1. α-cristobalite SiO2(101) slab with a surface F density of 4.9 atoms/nm², N atom (bonded to 2 C and Hf, and to Si of the surface) of intact adsorbed Hf(NEtMe)4, coverage 0.61 × 10¹⁴ cm⁻²: r²SCAN ΔSCF on r²SCAN+rVV10 geometries (remark: not checked against measurements) N 1s BE shift with respect to N attached to 2 C and one Hf in gas-phase tetrakis(ethylmethylamino)hafnium 2.22 eV, N 1s binding energy shift excluding final-state screening, with respect to N bonded to 2 C and Hf in gas-phase TEMAHf 2.66 eV, N 1s core-level shift (final-state part only) vs. N bonded to 2 C and Hf in gas-phase tetrakis(ethylmethylamino)hafnium -0.44 eV